* CaO (110), CaO termination above CaO, from the bulk band edges: HSE06 hybrid DFT ionization potential 5.0 eV
* Be2Ge2As3P (11-1) [#5], BeAs termination above GeAs, from the bulk band edges: r2SCAN meta-GGA ionization potential 5.2 eV
* Hg2BeTe3 [Cmc21], (110) surface, ending in Te over HgBeTe, from the bulk band edges: r2SCAN+rVV10 ionization potential 5.1 eV
* Ag2Al2TeSe3 (20-1) [#5], Se termination above Al, from the bulk band edges: r2SCAN+rVV10 ionization potential 5.9 eV
* Ta2O5 (311) [#12], half a layer of O termination above Ta, half a layer of O and O, from the bulk band edges: HSE06 hybrid DFT ionization potential 9.9 eV
* Mg3WN4 (010) [#31], Mg2N2 termination above MgWN, from the bulk band edges: HSE06 hybrid DFT ionization potential 5.6 eV
* Sc2(SO4)3 (0001) [#167], Sc termination above 3 O, from the bulk band edges: r2SCAN meta-GGA ionization potential 7.8 eV
* MgHg3Te4 (100) [#31], MgHgTe2 termination above Hg2Te2, from the bulk band edges: HSE06 hybrid DFT ionization potential 5.4 eV
* perovskite YCrO3 (100), 2 O termination above Y, from the bulk band edges: r2SCAN+U ionization potential 5.6 eV
* YScS3 (121) [#62], S termination above 2 S, S and S, from the bulk band edges: r2SCAN meta-GGA ionization potential 6.3 eV
* MgHfN2 (21-34) [#166], MgHfN2 termination above MgHfN2, from the bulk band edges: HSE06 hybrid DFT ionization potential 4.8 eV
* MgZnSn2As4 (110) [#82], ZnSnAs2 termination above As, from the bulk band edges: r2SCAN+rVV10 ionization potential 5.3 eV
* ZnWF6 [R-3], (01-12) surface, ending in half a plane of F over 2 F and ZnW, from the bulk band edges: HSE06 hybrid DFT ionization potential 7.0 eV
* La6MnSn2S14 (10-10) [#143], S termination above S, La, SnS, S, La and S, from the bulk band edges: HSE06 hybrid DFT ionization potential 6.0 eV
* LiEu4(CN2)3I3 [P63/mmc], (11-21) surface, ending in N over C (out of LiC3) and N, from the bulk band edges: HSE06 hybrid DFT ionization potential 4.4 eV
* tetragonal CaCl2 (100), Cl termination above Ca, from the bulk band edges: r2SCAN+rVV10 ionization potential 8.3 eV
* NiSi64 (100) [#215], 8 Si termination above 8 Si, 8 Si, 8 Si, 8 Si, 8 Si and NiSi8, from the bulk band edges: HSE06 hybrid DFT ionization potential 5.8 eV
* SiO2 (110) [#20], O termination above Si, from the bulk band edges: r2SCAN meta-GGA ionization potential 9.4 eV [observed: SiO2 (amorphous): ionisation energy = 9.4 eV]
* bandylite (Cu[B(OH)4]Cl), (001) surface, Cl termination above 4 H, from the bulk band edges: HSE06 hybrid DFT ionization potential 8.1 eV
* CaYCuSe3 (011) [#63], Cu termination above Se, from the bulk band edges: r2SCAN meta-GGA ionization potential 5.7 eV
* K6Co2O5 (110) [#136], K6Co2O6 termination above K, from the bulk band edges: r2SCAN+U (remark: The ionisation energy lies outside the usual range, so it may be wrong) ionization potential 2.5 eV
* CaHfS3 [Pnma], (100) surface, ending in 2 S over Ca, from the bulk band edges: r2SCAN meta-GGA ionization potential 6.3 eV
* rock-salt NdN (311), half a layer of Nd termination above N, from the bulk band edges: HSE06 hybrid DFT (remark: 4f levels left out) ionization potential 2.7 eV
* Au3F8 (100) [#14], F termination above F, F and Au, from the bulk band edges: HSE06 hybrid DFT ionization potential 9.2 eV
* Cu2Ga2Te3Se (001) [#5], Cu termination above Te, from the bulk band edges: HSE06 hybrid DFT ionization potential 5.2 eV
* Ge7Si25 (110) [#1], Ge4Si4 termination above Ge2Si6, from the bulk band edges: r2SCAN meta-GGA ionization potential 4.9 eV
* HfS2 [Fd-3m], (110) surface, ending in half a plane of HfS2 over HfS2, from the bulk band edges: HSE06 hybrid DFT ionization potential 6.9 eV
* La3SnO6 (10-11) [#148], half a layer of Sn termination above O, from the bulk band edges: r2SCAN meta-GGA ionization potential 3.9 eV
* CaCoTe2O8 [Cmmm], (111) surface, ending in half a plane of CoO2 over O, from the bulk band edges: HSE06 hybrid DFT ionization potential 7.7 eV
* Ba3Zn6Si4TeO20 (010) [#12], half a layer of O termination above Ba3TeO4, from the bulk band edges: HSE06 hybrid DFT ionization potential 6.3 eV
* MgGa2F6 (31-1) [#15], F termination above 2 F, from the bulk band edges: r2SCAN meta-GGA ionization potential 8.1 eV
* MgZn3Te4 (110) [#121], Zn2Te termination above Te, from the bulk band edges: r2SCAN+rVV10 ionization potential 5.7 eV